DFT results

Crystal  Case  Functional  Remark  Result
sphalerite (zinc monosulfide)  aluminum-vacancy pair (Al_Zn–V_Zn), minimum-energy configuration at every charge state  DD-r2SCAN  not checked against measurements  minimum principal component of the elastic dipole tensor, charge state -1, Fermi level at the valence band maximum (positive for expansion) -4.7 eV; intermediate principal value of the elastic dipole tensor (positive = expansive) for charge state -1, Fermi level at the VBM -4.6 eV; maximum principal elastic dipole, charge -1, EF − E_VBM = 0 (positive for expansion) -4.0 eV
wurtzite beryllium monoxide  oxygen vacancy, total spin moment of 0 μB in the +2 charge state and 1 μB in the +1 charge state  DD-r2SCAN  -  double donor level (2+/+) above Ev 5.21 eV; double donor level (2+/+) below Ec 6.51 eV
bixbyite diindium trioxide  cadmium on the indium site, indium site of C2 point symmetry, charge q = -1, scattering from mobile carriers omitted, [defect] = 1 × 10²⁶ m⁻³  PBEsol (partly with r2SCAN force constants) + T-matrix and Boltzmann transport  the same calculation in r2SCAN missed its lab check on dopants that give free carriers  lattice thermal conductivity κL at 300 K in the mass-only approximation for defect scattering 12.8 W m-1 K-1
(2×1)-reconstructed Si0.5Ge0.5(100) surface with each dimer atom terminated by one chlorine atom  etch step (*Ge)(*Si)GeCl2 + H(g) → (*Ge)GeHCl2 + *Si• (H• breaking the Ge-Si back bond, from the Ge side; once the site has reacted with 1 Cl2), at a site with one Ge that starts bonded to Cl at 2.18, Cl at 2.27, Si at 2.44 and Ge at 2.52 Å, whose 2.44 Å bond breaks, 1.22 nm² cell  HSE06-D3(BJ)//r2SCAN+rVV10  includes the strain of a crowded layer; its k-points omit Γ, so the gap may be too wide; one random arrangement of the alloy  calculated Eg of the thin slab before reaction, surface states included 1.84 eV; vacuum-referenced highest occupied eigenvalue of the slab prior to the step -6.55 eV; vacuum-aligned LUMO level of the starting slab -4.70 eV; calculated electronic gap of the thin slab model at the TS geometry, counting surface states 1.80 eV; calculated bandgap of the thin slab with surface states in the adsorbed-product configuration 1.16 eV